First-principles data

Calculations on C on Si's site next to Sb on Si's site in diamond cubic Si (Fd-3m) (net spin 1 μB at charge 0 and 0 μB at charge -1) with DD-r²SCAN (remark: such barriers missed their lab check, and real ones can be far lower) yield a classical capture barrier from the configuration-coordinate curves (electron capture at charge 0) of 0.02 eV, a Marcus capture barrier (electron capture at charge 0) of 0.02 eV and a Marcus capture barrier (hole capture at charge -1) of 1.24 eV.
With r²SCAN, we obtain for the Ga vacancy plus 3 H near the interface of Al2O3 on GaN(0001) (0.8 Å inside GaN from interface 1, Al2O3/GaN on the (0001) Ga face) (remark: one site in one model; the defect moves or rebonds away from this site; includes a wider rearrangement of the stack; not checked against measurements) a binding energy (positive if bound) relative to 3 free H atoms (charge +3 before and after) of 10.07 eV, a binding energy (positive if bound) relative to 3 free H atoms (charge +2 before and after) of 10.08 eV, a binding energy (positive if bound) relative to 3 free H atoms (charge +1 before and after) of 12.83 eV and a binding energy (positive if bound) relative to 3 free H atoms (Fermi level at the VBM of GaN) of 10.63 eV.
With r²SCAN, we obtain for F on N's site next to Mn on Ga's site in wurtzite GaN (P63mc) (in its lowest form at each charge) (remark: not checked against measurements) a lowest principal value of the elastic dipole (positive if it expands the crystal) (charge +1, Fermi level at the valence band top) of 8.0 eV, a middle principal value of the elastic dipole (positive if it expands the crystal) (charge +1, Fermi level at the valence band top) of 11.1 eV and a highest principal value of the elastic dipole (positive if it expands the crystal) (charge +1, Fermi level at the valence band top) of 11.7 eV.
With detailed balance with unit sticking on RPBE//rev-vdW-DF2, we obtain for HBr(ads) on HfSi(210) (Si-term., b < c < a) (remark: the same calculation in rev-vdW-DF2 missed its lab check on binding energies) a log10 of the desorption rate constant in s⁻¹ (200 °C) of 13.3, a log10 of the desorption rate constant in s⁻¹ (300 °C) of 13.5 and a log10 of the desorption rate constant in s⁻¹ (400 °C) of 13.6.
Calculations on a Cl atom (bonded to Ta; Cl-Ta 2.32 Å) of intact adsorbed TaCl5 on clean m-HfO2(-111) (adsorbate coverage of 0.76 per nm²) with PBEsol ΔSCF on r²SCAN+rVV10 geometries (remark: not checked against measurements) yield a core-level Cl 2p3/2 binding-energy shift (relative to Cl bonded to Ta in gaseous TaCl5, a mean over 5 such atoms) of -2.14 eV.
With rev-vdW-DF2, we obtain for the reaction Ti(CH3CH(CH3)O)4* → Ti(CH3CH(CH3)O)3(CH3C(CH3)O)* + H* on Si-terminated C54-TiSi2(111) precovered with 4.4 I per nm² (surface cell area 1.82 nm²) (remark: this method missed its lab check on clean surfaces' barriers) an activation barrier from the adsorbed reactant of 1.26 eV and an energy of the transition state relative to the gas-phase reactant of 0.49 eV.
Calculations on a surface W atom (bonded to H and 10 W, and to C and Ga of the adsorbate; 0.1 Å above the adsorbate-free surface's top heavy atom; one of 2 alike) beside intact adsorbed GaMe3 on bare W(110) (coverage 0.88 per nm²) with r²SCAN+rVV10 (remark: at best metastable, as a reacted form is lower) yield a bond length W-H of 2.23 Å, a shortest bond length W-W of 2.74 Å, a longest bond length W-W of 3.27 Å, a bond length W-C (to the adsorbate) of 2.53 Å and a bond length W-Ga (to the adsorbate) of 2.72 Å.
With transition-state theory with Eckart tunneling on PW6B95-D3(BJ)//ωB97X-D3(BJ), we obtain for WBr5 + HCOOH → W(HCOO)Br4 + HBr (gas-phase protonolysis) (remark: the same calculation in ωB97M-V missed its lab check on rates; strong spin-orbit coupling is left out) a log10 of the rate constant in cm³ molecule⁻¹ s⁻¹ (100 °C, high-pressure limit) of -16.5, a log10 of the rate constant in cm³ molecule⁻¹ s⁻¹ (200 °C, high-pressure limit) of -16.1, a log10 of the rate constant in cm³ molecule⁻¹ s⁻¹ (300 °C, high-pressure limit) of -15.8 and a log10 of the rate constant in cm³ molecule⁻¹ s⁻¹ (400 °C, high-pressure limit) of -15.5.
Calculations on an In atom (bonded to 2 C and Cl, and to O of the surface) of intact adsorbed InMe2Cl on α-cristobalite SiO2(101) surface with 4.9 single silanol groups per nm² (adsorbate coverage of 0.61 per nm²) with r²SCAN ΔSCF on r²SCAN+rVV10 geometries (remark: its lab check passed, but had no case like this; its calibration, in a metal, may not carry over) yield a core-level In 3d5/2 binding energy (from the vacuum level of the adsorbate-free surface, calibrated to one measured line) of 450.64 eV.
Calculations on the decomposition of Ni(CH2CHCH2)2* to Ni(CH2CHCH2)* + CH2CHCH2* on CH3-covered Al/Ni-terminated NiAl(110) at 6.4 CH3/nm² (surface cell area 0.94 nm²) with harmonic transition-state theory on rev-vdW-DF2 (remark: this method missed its lab check on clean surfaces' barriers; the barrier may be far too high, as the path may not begin at the reactant's lowest pose; the layer rearranges into a higher form than its reference, and a lower one may exist; may be too fast, as any rise to the separated fragments isn't counted) yield a log10 of the forward rate constant in s⁻¹ (200 °C) of -0.5, a log10 of the forward rate constant in s⁻¹ (300 °C) of 1.6, a log10 of the forward rate constant in s⁻¹ (400 °C) of 3.1 and a log10 of the reaction probability per collision from the gas (300 °C, if the layer doesn't block it) of -10.0.
Calculations on a Zn atom (bonded to 4 O; to 5 O without the defect; 3.13 Å from the defect) at an O vacancy (charge 0; the missing O was bonded to 4 In; nearest metals In at 1.9 Å, In at 2.3 Å, In at 2.5 Å, In at 2.7 Å and Zn at 3.1 Å) in amorphous In-Zn oxide (In:Zn = 5:1) with r²SCAN (remark: not checked against measurements; a learned potential made the glass; it may ionize in a larger cell; with the core hole its sign may differ) yield an initial-state Zn 1s binding-energy shift (relative to its element's mean in the defect-free film) of 0.19 eV and an initial-state Zn 1s binding-energy shift (relative to the same atom without the defect) of -0.05 eV.
With GGA-PBEsol, we obtain for Mn at the Σ9 (221)[1-10] symmetric tilt boundary in face-centred cubic Rh (taking the place of rhodium atoms, 1.15 solute atoms per square nanometre) a magnetic moment of the Mn solute of 3.01 μB.